DFT results

According to PBEsol ΔSCF on r2SCAN+rVV10 geometries, a surface Ta atom (bonded to 2 H and 10 Ta; level with the adsorbate-free surface's top heavy atom; one of 2 alike) beside reacted AsH3 (split into As (on Ta) and 3 × H (on Ta)) on bare Ta(110) (coverage 0.81 per nm²) (remark: its lab check passed, but had no case like this; other products may be lower) has a BE(Ta 4f7/2) relative to the Fermi edge with single-line experimental calibration of 21.99 eV and a Ta 4f7/2 BE shift from the substrate signal of 0.43 eV.